Compound, Space group, Theory, Remark, Highest optical phonon frequency at Γ [cm-1]
Cd5SeTe4, R3m, DFT-PBEsol, without LO-TO splitting, 182
TiRh4Zn2Mg, P4/mmm, PET-OMat-S (machine-learned potential), without LO-TO splitting, 310